Computed values

r²SCAN gives RuB (P63/mmc) a lowest q = 0 optical phonon frequency ν_opt (minus sign if imaginary) of 201.0 cm-1. vdW-DF2 gives TiTaCu (P4/nmm) a mean density of states in a window of roughly ±0.2 eV centred on E_F of 1.012 states/eV per atom. SevenNet-0 (machine-learned potential) gives BaAl₂Sn₃ (P6/mmm) a formation enthalpy of -0.25 eV per atom. r²SCAN predicts that AlHBr (C2/m) (on the lattice of InHBr) (remark: doubtful: it relaxed to a cell whose proportions differ from the given one's by over 8%) has a lowest q = 0 optical phonon frequency ν_opt (minus sign if imaginary) of -42.71 cm-1, a mean clamped-ion dielectric constant of 3.716 and a directionally averaged long-wavelength refractive index of 1.928. r²SCAN gives V₃MoSi₂ (Fmm2) a volume of 13.5 Å³ per atom. HSE predicts that Ga3AlN2Sb2 (Cmm2) has a formation enthalpy of 0.00 eV per atom. GGA-PBEsol predicts that SrMgZnN₂ (I4mm) has a formation enthalpy of -0.40 eV per atom. r²SCAN gives Cd4ZnSe5 (I-4m2) a ρ of 5.487 g/cc, a ⟨d_NN⟩ of 2.601 Å, a length of lattice vector a of 4.256 Å, a unit-cell parameter c of 30.40 Å and an average distance from the Se site to its 4 nearest neighbors of 2.617 Å.